Computed values

## bare (110) face of RuAl, surface Ru atom (bonded to H, 6 Al and 4 Ru; 0.1 Å above the adsorbate-free surface's top heavy atom) beside reacted MeSH (split into CH3S (on Ru) and H (on Ru)), surface concentration Γ = 1.00 nm⁻²
PBEsol ΔSCF on r²SCAN+rVV10 geometries results
remark: its lab check passed, but had no case like this; its calibration, in a metal, may not carry over; other products may be lower
binding energy of the Ru 3d5/2 photoemission line (zero at the Fermi level, calibrated using one measured line): 278.63 eV

## Ru(0001) with one hcp-bound O atom per four top-layer Ru atoms (2×2 periodicity), surface Ru atom (bonded to H and 9 Ru, and to C of the adsorbate; 1.2 Å below the adsorbate-free surface's top heavy atom) beside intact adsorbed Pt(MeCp)Me3, surface concentration Γ = 0.99 nm⁻²
r²SCAN ΔSCF on r²SCAN+rVV10 geometries results
remark: its lab check passed, but had no case like this; partly dissociated, with a bond stretched by over 18%
binding energy of the Ru 3d5/2 photoemission line (zero at the Fermi level, calibrated using one measured line): 279.64 eV
Ru 3d5/2 chemical shift referenced to the substrate's own Ru 3d5/2 line: -0.36 eV
Ru 3d5/2 core-level shift excluding final-state screening, relative to the same line of the substrate: -0.34 eV
core-hole screening contribution to the Ru 3d5/2 BE shift relative to the substrate signal: -0.02 eV